Simulation summary

[r²SCAN] AgCuIn2Te4 (I-42m) (remark: without LO-TO splitting): ω_max(Γ) = 175 cm-1